Relaxed structures from a DFT study of S on N's site next to a vacancy of Ga in GaN (P63mc)

They can include metastable forms and reference structures, such as a clean host or a free molecule. Learned potentials proposed many of the starting structures, and made any amorphous part.

A periodic cell (Ga149N149S, charge +1, net moment 3 μB), relaxed in HSE06:
299
Lattice="15.9242 0 0 -7.9621 13.7908 0 0 0 15.534" pbc="T T T"
Ga 0 1.831 0
Ga 3.182 1.838 0.004
Ga 6.369 1.845 0.002
Ga 9.555 1.845 0.002
Ga 12.741 1.838 0.004
Ga -1.608 4.557 0.009
Ga 1.607 4.557 0.009
Ga 4.782 4.593 0.002
Ga 7.962 4.597 0.001
Ga 11.141 4.593 0.002
Ga 0 7.196 0.016
Ga -3.201 7.346 0.018
Ga 3.2 7.346 0.018
Ga 6.375 7.352 0.002
Ga 9.548 7.352 0.002
Ga -4.82 10.12 0.009
Ga 4.819 10.12 0.009
Ga 7.962 10.116 0.004
Ga -1.731 10.193 0.016
Ga 1.73 10.193 0.016
Ga -6.377 12.875 0
Ga -3.213 12.905 0.009
Ga 0 12.89 0.018
Ga 3.212 12.904 0.009
Ga 6.376 12.875 0
N 0 7.348 1.939
N -1.599 10.117 1.939
N 1.598 10.117 1.939
N 0 1.837 1.952
N 3.183 1.838 1.955
N 6.368 1.839 1.953
N 9.555 1.839 1.953
N 12.74 1.838 1.955
N -1.593 4.591 1.957
N 1.593 4.591 1.957
N 4.777 4.596 1.953
N 7.962 4.597 1.953
N 11.146 4.596 1.953
N -3.187 7.354 1.961
N 3.186 7.354 1.961
N 6.37 7.355 1.953
N 9.553 7.355 1.953
N -4.783 10.116 1.957
N 4.782 10.116 1.957
N 7.962 10.114 1.955
N -6.372 12.872 1.952
N -3.19 12.875 1.957
N 0 12.873 1.961
N 3.189 12.875 1.957
N 6.371 12.872 1.952
Ga 1.591 0.919 2.592
Ga 4.776 0.925 2.595
Ga 7.962 0.927 2.593
Ga 11.147 0.925 2.595
Ga 14.332 0.919 2.592
Ga 0 3.671 2.594
Ga 3.188 3.674 2.595
Ga 6.37 3.678 2.591
Ga 9.553 3.678 2.591
Ga 12.735 3.674 2.595
Ga -1.601 6.427 2.595
Ga 1.6 6.427 2.595
Ga 4.784 6.432 2.593
Ga 7.962 6.434 2.591
Ga 11.139 6.432 2.593
Ga -3.197 9.191 2.595
Ga 0 9.194 2.565
Ga 3.196 9.191 2.595
Ga 6.374 9.192 2.595
Ga 9.549 9.192 2.595
Ga -4.784 11.955 2.594
Ga -1.596 11.964 2.595
Ga 1.595 11.964 2.595
Ga 4.783 11.955 2.594
Ga 7.962 11.953 2.592
N 1.592 0.919 4.543
N 4.777 0.921 4.544
N 7.962 0.921 4.542
N 11.146 0.92 4.544
N 14.331 0.919 4.543
N 0 3.676 4.543
N 3.186 3.677 4.544
N 6.37 3.678 4.542
N 9.554 3.678 4.542
N 12.738 3.677 4.544
N -1.592 6.435 4.541
N 1.591 6.435 4.541
N 4.779 6.435 4.542
N 7.962 6.435 4.542
N 11.145 6.435 4.542
N -3.185 9.195 4.541
N 0 9.194 4.52
N 3.184 9.195 4.541
N 6.37 9.193 4.544
N 9.553 9.193 4.544
N -4.779 11.953 4.543
N -1.594 11.951 4.541
N 1.593 11.951 4.541
N 4.778 11.953 4.543
N 7.962 11.952 4.543
Ga 0 1.837 5.18
Ga 3.184 1.838 5.18
Ga 6.369 1.841 5.18
Ga 9.554 1.841 5.18
Ga 12.74 1.838 5.18
Ga -1.593 4.593 5.177
Ga 1.592 4.593 5.177
Ga 4.778 4.596 5.18
Ga 7.962 4.597 5.179
Ga 11.145 4.596 5.18
Ga -3.189 7.353 5.174
Ga 0 7.356 5.172
Ga 3.188 7.353 5.174
Ga 6.371 7.354 5.18
Ga 9.552 7.354 5.18
Ga -4.781 10.115 5.177
Ga -1.592 10.113 5.172
Ga 1.591 10.113 5.172
Ga 4.78 10.115 5.177
Ga 7.962 10.114 5.18
Ga -6.372 12.872 5.18
Ga -3.189 12.873 5.177
Ga 0 12.875 5.174
Ga 3.188 12.873 5.177
Ga 6.371 12.872 5.18
N 0 1.839 7.132
N 3.184 1.838 7.131
N 6.369 1.839 7.131
N 9.554 1.839 7.131
N 12.739 1.838 7.131
N -1.593 4.595 7.128
N 1.592 4.595 7.128
N 4.777 4.597 7.131
N 7.962 4.597 7.131
N 11.146 4.597 7.131
N -3.188 7.353 7.124
N 0 7.356 7.128
N 3.187 7.353 7.124
N 6.37 7.355 7.131
N 9.554 7.355 7.131
N -4.78 10.114 7.128
N -1.592 10.113 7.128
N 1.591 10.113 7.128
N 4.779 10.114 7.128
N 7.962 10.114 7.131
N -6.37 12.871 7.132
N -3.187 12.872 7.128
N 0 12.874 7.124
N 3.186 12.872 7.128
N 6.369 12.871 7.132
Ga 1.592 0.919 7.766
Ga 4.777 0.921 7.764
Ga 7.962 0.922 7.765
Ga 11.147 0.921 7.764
Ga 14.332 0.919 7.766
Ga 0 3.676 7.765
Ga 3.186 3.676 7.764
Ga 6.37 3.678 7.766
Ga 9.553 3.678 7.766
Ga 12.738 3.676 7.764
Ga -1.599 6.432 7.754
Ga 1.598 6.432 7.754
Ga 4.779 6.434 7.765
Ga 7.962 6.435 7.766
Ga 11.144 6.434 7.765
Ga -3.192 9.191 7.754
Ga 0 9.194 7.752
Ga 3.191 9.191 7.754
Ga 6.371 9.193 7.764
Ga 9.552 9.193 7.764
Ga -4.779 11.953 7.765
Ga -1.593 11.959 7.754
Ga 1.592 11.959 7.754
Ga 4.778 11.953 7.765
Ga 7.962 11.952 7.766
N 1.592 0.919 9.719
N 4.777 0.921 9.717
N 7.962 0.92 9.72
N 11.146 0.921 9.717
N 14.332 0.919 9.719
N 0 3.679 9.72
N 3.186 3.677 9.717
N 6.37 3.678 9.719
N 9.553 3.678 9.719
N 12.738 3.677 9.717
N -1.6 6.434 9.707
N 1.599 6.434 9.707
N 4.778 6.435 9.72
N 7.962 6.435 9.719
N 11.146 6.435 9.72
N -3.19 9.189 9.707
N 0 9.194 9.73
N 3.19 9.188 9.707
N 6.37 9.193 9.717
N 9.553 9.193 9.717
N -4.776 11.951 9.72
N -1.591 11.959 9.707
N 1.59 11.959 9.707
N 4.776 11.951 9.72
N 7.962 11.952 9.719
Ga 3.183 1.838 10.35
Ga 12.74 1.838 10.35
Ga -1.595 4.594 10.35
Ga 1.594 4.594 10.35
Ga -3.188 7.353 10.349
Ga 0 7.35 10.306
Ga 3.188 7.353 10.349
Ga -4.782 10.113 10.35
Ga -1.597 10.116 10.306
Ga 1.596 10.116 10.306
Ga 4.781 10.113 10.35
Ga 7.962 10.114 10.35
Ga -3.187 12.875 10.35
Ga 0 12.875 10.349
Ga 3.186 12.875 10.35
Ga 0 1.838 10.353
Ga 6.369 1.841 10.352
Ga 9.555 1.841 10.352
Ga 4.778 4.595 10.352
Ga 7.962 4.597 10.353
Ga 11.145 4.595 10.352
Ga 6.371 7.355 10.352
Ga 9.552 7.355 10.352
Ga -6.371 12.872 10.353
Ga 6.37 12.872 10.353
N 0 7.085 12.229
N -1.827 10.248 12.229
N 1.826 10.248 12.229
N 0 1.837 12.307
N 3.181 1.837 12.303
N 6.368 1.842 12.307
N 9.555 1.842 12.307
N 12.742 1.837 12.303
N -1.602 4.578 12.306
N 1.601 4.578 12.306
N 4.779 4.594 12.307
N 7.962 4.597 12.307
N 11.144 4.594 12.307
N -3.194 7.35 12.311
N 3.193 7.35 12.311
N 6.372 7.354 12.307
N 9.551 7.354 12.307
N -4.798 10.115 12.306
N 4.797 10.115 12.306
N 7.962 10.117 12.303
N -6.372 12.872 12.307
N -3.197 12.888 12.306
N 0 12.881 12.311
N 3.196 12.888 12.306
N 6.371 12.872 12.307
Ga 1.591 0.919 12.942
Ga 4.772 0.934 12.943
Ga 7.962 0.937 12.945
Ga 11.152 0.934 12.943
Ga 14.333 0.919 12.942
Ga 0 3.671 12.943
Ga 3.194 3.666 12.943
Ga 6.372 3.679 12.943
Ga 9.551 3.679 12.943
Ga 12.729 3.666 12.943
Ga 4.793 6.427 12.945
Ga 7.962 6.432 12.943
Ga 11.131 6.427 12.945
Ga 6.384 9.191 12.943
Ga 9.539 9.191 12.943
Ga -4.784 11.955 12.943
Ga 4.783 11.955 12.943
Ga 7.962 11.953 12.942
Ga -1.646 6.401 12.968
Ga 1.645 6.401 12.968
Ga -3.241 9.165 12.968
Ga 3.24 9.165 12.968
Ga -1.596 12.015 12.968
Ga 1.595 12.015 12.968
S 0 9.194 14.421
N 1.592 0.92 14.896
N 4.774 0.934 14.895
N 7.962 0.925 14.898
N 11.15 0.934 14.895
N 14.331 0.92 14.896
N 0 3.672 14.899
N 3.195 3.667 14.895
N 6.372 3.679 14.896
N 9.552 3.679 14.896
N 12.728 3.667 14.895
N -1.624 6.395 14.909
N 1.623 6.395 14.909
N 4.782 6.433 14.898
N 7.962 6.433 14.896
N 11.141 6.433 14.899
N -3.236 9.187 14.909
N 3.235 9.187 14.909
N 6.383 9.189 14.895
N 9.54 9.189 14.895
N -4.783 11.955 14.899
N -1.613 11.999 14.909
N 1.612 11.999 14.909
N 4.782 11.955 14.898
N 7.962 11.951 14.896

A periodic cell (Ga149N149S, net moment 2 μB), relaxed in HSE06:
299
Lattice="15.9242 0 0 -7.9621 13.7908 0 0 0 15.534" pbc="T T T"
Ga 0.001 1.829 0
Ga 12.74 1.832 0
Ga -1.603 4.55 0.004
Ga 1.599 4.576 0.003
Ga -3.174 7.296 0.015
Ga 3.18 7.358 0.01
Ga 6.369 7.356 -0.001
Ga 4.788 10.119 0.001
Ga -4.802 10.158 0.008
Ga 3.195 12.898 0.001
Ga 6.373 12.872 -0.001
Ga -0.011 7.207 0.064
Ga 1.682 10.205 0.061
N 6.372 1.842 1.946
N 9.559 7.355 1.95
N -3.19 12.881 1.948
N 0.015 12.88 1.949
N 0 1.834 1.954
N 3.181 1.841 1.953
N 9.563 1.844 1.953
N 12.743 1.836 1.954
N -1.592 4.585 1.959
N 1.597 4.586 1.957
N 4.779 4.597 1.953
N 7.965 4.599 1.951
N 11.15 4.593 1.952
N -3.177 7.339 1.956
N 0.015 7.31 1.998
N 3.188 7.353 1.963
N 6.373 7.356 1.953
N -4.778 10.116 1.95
N 1.629 10.12 1.992
N 4.787 10.114 1.954
N 7.964 10.115 1.95
N -6.368 12.871 1.95
N 3.192 12.875 1.956
N 6.373 12.87 1.953
N -1.578 10.101 2.235
Ga 1.595 0.918 2.588
Ga 4.777 0.925 2.578
Ga 7.967 0.927 2.577
Ga 11.149 0.922 2.591
Ga 14.334 0.917 2.59
Ga 0.004 3.668 2.594
Ga 3.191 3.672 2.592
Ga 6.373 3.676 2.583
Ga 9.554 3.677 2.589
Ga 12.738 3.669 2.594
Ga -1.594 6.415 2.617
Ga 1.617 6.41 2.617
Ga 4.785 6.432 2.591
Ga 7.964 6.435 2.587
Ga 11.141 6.425 2.589
Ga -3.225 9.164 2.593
Ga 0.061 9.155 2.604
Ga 3.213 9.188 2.612
Ga 6.377 9.193 2.59
Ga 9.55 9.194 2.586
Ga -4.77 11.961 2.586
Ga -1.587 12.006 2.567
Ga 1.595 11.97 2.604
Ga 4.781 11.954 2.591
Ga 7.966 11.954 2.587
N 1.594 0.919 4.541
N 4.778 0.923 4.535
N 7.965 0.924 4.535
N 11.149 0.92 4.544
N 14.333 0.918 4.543
N 0.003 3.675 4.546
N 3.188 3.677 4.544
N 6.372 3.679 4.538
N 9.555 3.679 4.541
N 12.739 3.675 4.545
N 4.782 6.434 4.544
N 7.964 6.436 4.54
N 11.147 6.432 4.54
N -3.192 9.185 4.548
N 6.373 9.193 4.543
N 9.554 9.193 4.537
N -4.777 11.952 4.538
N -1.589 11.96 4.538
N 4.78 11.951 4.544
N 7.963 11.951 4.54
N -1.592 6.429 4.559
N 1.603 6.427 4.561
N 0.019 9.181 4.558
N 3.196 9.189 4.557
N 1.597 11.954 4.552
Ga 0.002 1.835 5.18
Ga 3.188 1.837 5.176
Ga 6.371 1.84 5.171
Ga 9.555 1.84 5.176
Ga 12.74 1.836 5.18
Ga -1.591 4.586 5.185
Ga 1.597 4.587 5.188
Ga 4.781 4.595 5.179
Ga 7.962 4.597 5.176
Ga 11.146 4.594 5.179
Ga -3.188 7.347 5.184
Ga 0.007 7.344 5.189
Ga 3.194 7.351 5.19
Ga 6.373 7.355 5.18
Ga 9.554 7.355 5.175
Ga -4.782 10.117 5.175
Ga -1.588 10.114 5.161
Ga 1.604 10.116 5.186
Ga 4.786 10.115 5.185
Ga 7.964 10.114 5.177
Ga -6.369 12.872 5.175
Ga -3.185 12.876 5.168
Ga 0.003 12.879 5.173
Ga 3.19 12.874 5.181
Ga 6.372 12.871 5.179
N 0 1.837 7.131
N 3.184 1.84 7.128
N 6.37 1.841 7.124
N 9.555 1.84 7.128
N 12.74 1.838 7.132
N -1.592 4.591 7.134
N 1.593 4.593 7.137
N 4.778 4.598 7.132
N 7.962 4.598 7.13
N 11.147 4.596 7.13
N -3.187 7.35 7.131
N 0.001 7.351 7.138
N 3.188 7.354 7.139
N 6.37 7.356 7.133
N 9.553 7.355 7.127
N -4.782 10.115 7.124
N -1.593 10.114 7.118
N 1.596 10.114 7.135
N 4.78 10.114 7.135
N 7.961 10.114 7.129
N -6.372 12.873 7.126
N -3.189 12.876 7.118
N 0.003 12.876 7.122
N 3.188 12.873 7.131
N 6.37 12.871 7.131
Ga -3.189 9.194 7.749
Ga -1.594 11.96 7.746
Ga 1.593 0.919 7.765
Ga 4.778 0.922 7.761
Ga 7.961 0.923 7.763
Ga 11.146 0.921 7.767
Ga 14.332 0.918 7.767
Ga 0.001 3.674 7.77
Ga 3.187 3.676 7.77
Ga 6.37 3.677 7.767
Ga 9.553 3.677 7.766
Ga 12.737 3.675 7.768
Ga -1.594 6.43 7.762
Ga 1.596 6.432 7.769
Ga 4.78 6.434 7.772
Ga 7.962 6.435 7.767
Ga 11.143 6.433 7.765
Ga -0.001 9.195 7.758
Ga 3.188 9.194 7.769
Ga 6.371 9.194 7.77
Ga 9.552 9.193 7.762
Ga -4.778 11.956 7.757
Ga 1.593 11.958 7.761
Ga 4.778 11.953 7.77
Ga 7.962 11.953 7.766
N 1.591 0.921 9.717
N 4.775 0.926 9.71
N 7.96 0.924 9.712
N 11.145 0.921 9.718
N 14.331 0.919 9.719
N -0.001 3.677 9.722
N 3.184 3.68 9.721
N 6.368 3.679 9.719
N 9.552 3.678 9.718
N 12.737 3.676 9.719
N -1.596 6.43 9.712
N 1.594 6.435 9.72
N 4.775 6.437 9.724
N 7.96 6.437 9.72
N 11.142 6.434 9.716
N -3.199 9.191 9.698
N -0.006 9.197 9.715
N 3.185 9.194 9.721
N 6.366 9.194 9.722
N 9.546 9.193 9.713
N -4.782 11.956 9.705
N -1.597 11.969 9.69
N 1.592 11.957 9.71
N 4.776 11.953 9.722
N 7.96 11.953 9.718
Ga -0.005 7.348 10.332
Ga -3.188 7.352 10.338
Ga -4.788 10.12 10.336
Ga -1.615 10.136 10.306
Ga 1.595 10.123 10.334
Ga -3.189 12.878 10.347
Ga 0 1.837 10.355
Ga 3.185 1.839 10.355
Ga 6.368 1.838 10.357
Ga 9.55 1.839 10.356
Ga 12.737 1.837 10.354
Ga -1.595 4.592 10.354
Ga 1.592 4.595 10.357
Ga 4.777 4.597 10.358
Ga 7.96 4.597 10.356
Ga 11.144 4.595 10.354
Ga 3.183 7.356 10.359
Ga 6.368 7.355 10.358
Ga 9.552 7.356 10.354
Ga 4.775 10.115 10.358
Ga 7.959 10.115 10.354
Ga -6.371 12.873 10.352
Ga -0.005 12.876 10.35
Ga 3.182 12.874 10.355
Ga 6.368 12.872 10.356
N -1.63 10.145 12.241
N -0.003 1.838 12.307
N 3.18 1.845 12.305
N 6.367 1.84 12.307
N 9.553 1.841 12.305
N 12.739 1.837 12.306
N -1.594 4.592 12.307
N 1.587 4.602 12.311
N 4.775 4.601 12.31
N 7.96 4.6 12.308
N 11.146 4.597 12.306
N -3.183 7.349 12.29
N -0.009 7.352 12.293
N 3.178 7.359 12.315
N 6.366 7.356 12.311
N 9.554 7.358 12.308
N -4.792 10.122 12.285
N 1.586 10.12 12.295
N 4.768 10.114 12.313
N 7.956 10.115 12.307
N -6.376 12.874 12.304
N -3.201 12.882 12.283
N 0.004 12.874 12.289
N 3.185 12.872 12.307
N 6.367 12.871 12.309
Ga -0.043 9.216 12.787
Ga 1.593 0.921 12.941
Ga 11.143 0.922 12.941
Ga 14.33 0.919 12.943
Ga -0.001 3.674 12.944
Ga 3.183 3.678 12.943
Ga 6.368 3.675 12.945
Ga 9.551 3.677 12.942
Ga 12.735 3.673 12.94
Ga -1.599 6.428 12.938
Ga 1.586 6.439 12.943
Ga 4.774 6.437 12.947
Ga 7.961 6.437 12.944
Ga 11.147 6.436 12.938
Ga -3.185 9.207 12.877
Ga 3.172 9.198 12.945
Ga 6.365 9.195 12.942
Ga 9.553 9.199 12.939
Ga -4.775 11.961 12.934
Ga 1.583 11.965 12.943
Ga 4.773 11.955 12.946
Ga 7.961 11.955 12.943
Ga 4.774 0.916 12.951
Ga 7.958 0.914 12.951
Ga -1.605 11.974 12.988
N -3.408 9.054 14.797
N 1.589 0.923 14.895
N 11.152 0.932 14.894
N 14.332 0.917 14.897
N 4.754 0.956 14.897
N 7.981 0.951 14.898
N 0.002 3.667 14.899
N 3.184 3.686 14.895
N 6.368 3.687 14.897
N 9.554 3.687 14.895
N 12.73 3.663 14.895
N -1.604 6.375 14.898
N 1.596 6.42 14.902
N 4.77 6.444 14.902
N 7.961 6.441 14.897
N 11.141 6.422 14.895
N 3.18 9.201 14.905
N 6.368 9.194 14.896
N 9.546 9.198 14.895
N -4.783 11.966 14.889
N 1.614 11.99 14.897
N 4.779 11.955 14.9
N 7.962 11.954 14.897
N -1.603 12.104 14.85
S -0.362 9.358 15.052
Ga 3.181 1.846 15.531
Ga 6.368 1.834 15.519
Ga 9.556 1.848 15.531
Ga 4.778 4.599 15.532
Ga 7.961 4.599 15.53
Ga 11.142 4.586 15.532
Ga 9.556 7.358 15.529
Ga 7.957 10.118 15.53
Ga -6.367 12.879 15.529
Ga -3.154 12.872 15.51
Ga -0.039 12.867 15.511

A periodic cell (Ga149N149S, charge -1, net moment 1 μB), relaxed in HSE06:
299
Lattice="15.9242 0 0 -7.9621 13.7908 0 0 0 15.534" pbc="T T T"
Ga 0.002 1.83 0.002
Ga 3.183 1.845 0.002
Ga 9.555 1.847 0.001
Ga 12.74 1.834 0.003
Ga -1.602 4.557 0.007
Ga 1.598 4.581 0.006
Ga 4.777 4.598 0
Ga 7.961 4.598 -0.001
Ga 11.143 4.59 0.003
Ga -3.17 7.307 0.028
Ga 3.176 7.361 0.01
Ga 6.369 7.356 0.001
Ga 9.559 7.359 -0.001
Ga 4.785 10.118 0.003
Ga 7.96 10.117 0.001
Ga -4.792 10.155 0.022
Ga 3.191 12.896 0.002
Ga 6.373 12.871 0.002
Ga -0.014 7.225 0.066
Ga 1.669 10.201 0.063
N 6.371 1.842 1.947
N -3.187 12.878 1.949
N 0.007 12.876 1.95
N 0 1.835 1.955
N 3.182 1.842 1.956
N 9.56 1.843 1.956
N 12.742 1.836 1.956
N -1.593 4.586 1.96
N 1.596 4.59 1.958
N 4.778 4.598 1.954
N 7.963 4.599 1.953
N 11.148 4.594 1.955
N -3.182 7.34 1.962
N 0.011 7.318 1.995
N 3.187 7.353 1.962
N 6.371 7.356 1.954
N 9.556 7.355 1.953
N -4.78 10.113 1.957
N 1.619 10.118 1.99
N 4.783 10.112 1.956
N 7.963 10.113 1.953
N -6.369 12.871 1.952
N 3.19 12.875 1.957
N 6.372 12.87 1.955
N -1.592 10.099 2.165
Ga 1.597 0.916 2.588
Ga 4.781 0.911 2.578
Ga 7.96 0.911 2.577
Ga 11.146 0.921 2.591
Ga 14.333 0.917 2.591
Ga 0.002 3.672 2.593
Ga 3.189 3.672 2.592
Ga 6.371 3.673 2.584
Ga 9.554 3.676 2.59
Ga 12.737 3.673 2.594
Ga -1.596 6.428 2.613
Ga 1.603 6.424 2.614
Ga 4.781 6.434 2.591
Ga 7.965 6.436 2.588
Ga 11.148 6.435 2.592
Ga -3.153 9.207 2.584
Ga -0.026 9.203 2.587
Ga 3.194 9.192 2.609
Ga 6.374 9.194 2.591
Ga 9.561 9.195 2.589
Ga -1.591 11.912 2.551
Ga -4.761 11.955 2.585
Ga 1.583 11.964 2.599
Ga 4.777 11.953 2.59
Ga 7.967 11.952 2.588
N 1.592 0.919 4.542
N 4.775 0.928 4.537
N 7.966 0.928 4.536
N 11.149 0.921 4.544
N 14.332 0.918 4.544
N 0.002 3.674 4.546
N 3.187 3.677 4.545
N 6.371 3.68 4.54
N 9.554 3.679 4.543
N 12.738 3.674 4.546
N 4.781 6.434 4.544
N 7.961 6.435 4.542
N 11.141 6.427 4.544
N 6.371 9.193 4.544
N 9.547 9.192 4.541
N -4.78 11.952 4.541
N 4.78 11.952 4.544
N 7.961 11.952 4.542
N -1.594 6.428 4.56
N 1.603 6.424 4.56
N -3.215 9.173 4.569
N 0.032 9.173 4.571
N 3.198 9.19 4.556
N -1.591 11.981 4.555
N 1.597 11.955 4.552
Ga -1.592 10.115 5.104
Ga 0.002 1.835 5.179
Ga 3.188 1.837 5.174
Ga 6.37 1.838 5.169
Ga 9.553 1.839 5.174
Ga 12.739 1.836 5.18
Ga -1.592 4.591 5.182
Ga 1.596 4.589 5.185
Ga 4.78 4.595 5.178
Ga 7.961 4.596 5.177
Ga 11.145 4.594 5.179
Ga -3.192 7.353 5.183
Ga 0.006 7.352 5.185
Ga 3.191 7.352 5.186
Ga 6.372 7.355 5.179
Ga 9.554 7.355 5.176
Ga -4.78 10.111 5.175
Ga 1.597 10.111 5.18
Ga 4.783 10.114 5.182
Ga 7.962 10.113 5.177
Ga -6.367 12.87 5.173
Ga -3.18 12.875 5.167
Ga -0.006 12.877 5.17
Ga 3.185 12.872 5.177
Ga 6.371 12.87 5.178
N -0.001 1.837 7.132
N 3.182 1.841 7.129
N 6.369 1.842 7.124
N 9.556 1.841 7.129
N 12.74 1.838 7.133
N -1.593 4.588 7.134
N 1.593 4.592 7.136
N 4.778 4.597 7.133
N 7.961 4.598 7.131
N 11.146 4.594 7.132
N -3.189 7.344 7.135
N 0.001 7.346 7.139
N 3.189 7.353 7.137
N 6.37 7.355 7.134
N 9.552 7.354 7.13
N -4.789 10.117 7.129
N -1.594 10.114 7.1
N 1.601 10.116 7.136
N 4.781 10.115 7.135
N 7.959 10.114 7.131
N -6.375 12.874 7.127
N -3.194 12.88 7.122
N 0.007 12.88 7.125
N 3.191 12.875 7.13
N 6.37 12.872 7.132
Ga -3.185 9.197 7.733
Ga -0.007 9.199 7.74
Ga -1.594 11.954 7.728
Ga 1.593 0.919 7.765
Ga 4.777 0.921 7.76
Ga 7.961 0.922 7.761
Ga 11.145 0.92 7.766
Ga 14.332 0.918 7.767
Ga 0 3.674 7.769
Ga 3.186 3.675 7.769
Ga 6.37 3.676 7.767
Ga 9.553 3.676 7.767
Ga 12.737 3.675 7.768
Ga -1.595 6.43 7.758
Ga 1.595 6.432 7.765
Ga 4.779 6.434 7.771
Ga 7.962 6.435 7.768
Ga 11.143 6.434 7.766
Ga 3.188 9.194 7.764
Ga 6.37 9.194 7.77
Ga 9.552 9.194 7.763
Ga -4.779 11.956 7.755
Ga 1.593 11.958 7.755
Ga 4.778 11.953 7.768
Ga 7.962 11.953 7.766
N 1.592 0.921 9.718
N 4.776 0.929 9.709
N 7.961 0.928 9.711
N 11.146 0.922 9.718
N 14.331 0.919 9.721
N 0 3.676 9.722
N 3.184 3.679 9.722
N 6.369 3.68 9.72
N 9.553 3.679 9.72
N 12.737 3.676 9.72
N -1.597 6.427 9.708
N 1.597 6.432 9.716
N 4.777 6.436 9.725
N 7.96 6.436 9.722
N 11.14 6.433 9.718
N -3.198 9.19 9.689
N -0.003 9.196 9.703
N 3.19 9.192 9.716
N 6.368 9.194 9.723
N 9.546 9.192 9.715
N -4.784 11.956 9.704
N -1.596 11.97 9.679
N 1.596 11.96 9.704
N 4.777 11.953 9.721
N 7.96 11.953 9.719
Ga -0.004 7.348 10.321
Ga -3.186 7.355 10.334
Ga -4.784 10.119 10.333
Ga -1.613 10.136 10.294
Ga 1.597 10.123 10.322
Ga -3.188 12.877 10.339
Ga -0.003 12.875 10.34
Ga 0.001 1.837 10.357
Ga 3.187 1.838 10.357
Ga 6.368 1.837 10.358
Ga 9.55 1.839 10.357
Ga 12.737 1.838 10.356
Ga -1.594 4.594 10.355
Ga 1.592 4.596 10.358
Ga 4.777 4.596 10.359
Ga 7.96 4.597 10.357
Ga 11.144 4.597 10.356
Ga 3.184 7.356 10.358
Ga 6.369 7.355 10.359
Ga 9.553 7.356 10.357
Ga 4.776 10.115 10.358
Ga 7.961 10.115 10.357
Ga -6.369 12.872 10.354
Ga 3.183 12.874 10.355
Ga 6.369 12.871 10.357
N -1.623 10.144 12.226
N -0.002 1.838 12.309
N 3.181 1.844 12.306
N 6.368 1.838 12.308
N 9.554 1.842 12.306
N 12.74 1.838 12.307
N -1.593 4.592 12.307
N 1.589 4.6 12.311
N 4.776 4.6 12.311
N 7.961 4.599 12.31
N 11.147 4.598 12.308
N -0.006 7.344 12.275
N -3.181 7.35 12.285
N 3.179 7.359 12.314
N 6.367 7.356 12.312
N 9.555 7.358 12.31
N -4.789 10.121 12.282
N 1.597 10.123 12.276
N 4.772 10.114 12.313
N 7.959 10.114 12.309
N -6.375 12.874 12.305
N -3.203 12.882 12.273
N 0.011 12.876 12.276
N 3.188 12.874 12.306
N 6.368 12.871 12.31
Ga -0.029 9.212 12.776
Ga 1.595 0.92 12.944
Ga 11.143 0.922 12.943
Ga 14.331 0.919 12.945
Ga -0.001 3.675 12.946
Ga 3.184 3.677 12.946
Ga 6.369 3.673 12.948
Ga 9.553 3.677 12.946
Ga 12.736 3.675 12.943
Ga -1.596 6.433 12.938
Ga 1.584 6.441 12.943
Ga 4.774 6.438 12.949
Ga 7.963 6.437 12.947
Ga 11.152 6.44 12.943
Ga -3.175 9.211 12.873
Ga 3.172 9.2 12.945
Ga 6.367 9.196 12.945
Ga 9.559 9.2 12.943
Ga -4.77 11.959 12.936
Ga 1.583 11.962 12.94
Ga 4.774 11.955 12.947
Ga 7.963 11.954 12.946
Ga 4.776 0.911 12.955
Ga 7.959 0.909 12.954
Ga -1.6 11.976 12.971
N -3.412 9.052 14.788
N -1.599 12.134 14.818
N 1.589 0.923 14.897
N 11.154 0.933 14.895
N 14.332 0.918 14.899
N 4.752 0.955 14.898
N 7.984 0.952 14.899
N 0.002 3.668 14.9
N 3.182 3.686 14.897
N 6.368 3.686 14.898
N 9.556 3.688 14.897
N 12.731 3.664 14.897
N -1.604 6.379 14.895
N 1.593 6.421 14.9
N 4.77 6.444 14.902
N 7.962 6.441 14.899
N 11.144 6.424 14.897
N 3.18 9.202 14.902
N 6.368 9.195 14.898
N 9.548 9.199 14.897
N -4.781 11.964 14.888
N 1.616 11.989 14.892
N 4.78 11.956 14.901
N 7.963 11.954 14.899
S -0.352 9.36 15.003
Ga 6.368 1.829 15.521
Ga -6.362 12.876 15.532
Ga -3.146 12.862 15.519
Ga -0.043 12.858 15.518
